With transition-state theory on optB88-vdW//r2SCAN+rVV10, we obtain for the reaction Mo(cht)(CO)3 → Mo(cht)(CO)3* (between the inhibitors; Mo(cht)(CO)3 = tricarbonyl(cycloheptatriene)molybdenum) at a full inhibitor layer of 3-hexyne (bound by hexyne → C6H9* + ½ H2; 3.4 per nm²), less one molecule per cell, on bare (110) face of tungsten (supercell area 1.48 nm², p$_{gas}$ = 10 Pa) (remark: not checked against measurements; from a constrained structure, not a true saddle; the top may be a constrained point on the way into the layer; with estimated vibrations) a base-10 logarithm of the per-site net rate in s⁻¹ at 150 °C, assuming no competing reactions of 0.8, a base-10 logarithm of the per-site net rate in s⁻¹ at 250 °C, assuming no competing reactions of -0.2 and a base-10 logarithm of the per-site net rate in s⁻¹ at 350 °C, assuming no competing reactions of -0.8.
Calculations on the reaction Al(iBu)3 → Al(iBu)2* + iBu* (Al(iBu)3 = triisobutylaluminium) at a full inhibitor layer of aniline (bound by aniline → C6H6N* + ½ H2; 5.4 per nm²), less one molecule per cell, on bare (111) face of copper (supercell area 1.48 nm², p$_{gas}$ = 10 Pa) with transition-state theory on r2SCAN+rVV10 (remark: not checked against measurements; a surface atom is drawn up, over an unknown barrier; from a constrained structure, not a true saddle; the final products' energy is unknown; with estimated vibrations) yield a base-10 logarithm of the per-site net rate in s⁻¹ at 150 °C, assuming no competing reactions of -24.6, a base-10 logarithm of the per-site net rate in s⁻¹ at 250 °C, assuming no competing reactions of -20.3 and a base-10 logarithm of the per-site net rate in s⁻¹ at 350 °C, assuming no competing reactions of -17.4.
Calculations on the reaction O-H* + ZnEt2 → O-ZnEt* + C2H6 (ZnEt2 = diethylzinc) at a full inhibitor layer of butanethiol (bound by BuSH + OH* → C4H9S* + H2O; 3.3 per nm²) on a-HfO$_{2}$ with an OH site density of 6.7 sites/nm² (supercell area 1.19 nm², p$_{gas}$ = 10 Pa) with transition-state theory on ωB97M-V//r2SCAN+rVV10 (remark: not checked against measurements; one patch of a glass that a learned potential made; with estimated vibrations) yield a base-10 logarithm of the per-site net rate in s⁻¹ at 150 °C, assuming no competing reactions of 1.3, a base-10 logarithm of the per-site net rate in s⁻¹ at 250 °C, assuming no competing reactions of 0.8 and a base-10 logarithm of the per-site net rate in s⁻¹ at 350 °C, assuming no competing reactions of 0.5.
With transition-state theory on optB88-vdW//r2SCAN+rVV10, we obtain for the reaction Ru(EtCp)2 → C14H17Ru* + H* (by C-H scission; Ru(EtCp)2 = bis(ethylcyclopentadienyl)ruthenium) at a full inhibitor layer of butyl(dimethylamino)dimethylsilane (bound by SiMe2(nBu)(NMe2) → SiC8H20N* + ½ H2; 1.9 per nm²), less one molecule per cell, on bare (0001) face of ruthenium (supercell area 1.57 nm², p$_{gas}$ = 10 Pa) (remark: not checked against measurements; an unconfirmed saddle; the inhibitors move aside, over an unknown barrier; with estimated vibrations) a base-10 logarithm of the per-site net rate in s⁻¹ at 150 °C, assuming no competing reactions of 1.7, a base-10 logarithm of the per-site net rate in s⁻¹ at 250 °C, assuming no competing reactions of 2.1 and a base-10 logarithm of the per-site net rate in s⁻¹ at 350 °C, assuming no competing reactions of 1.6.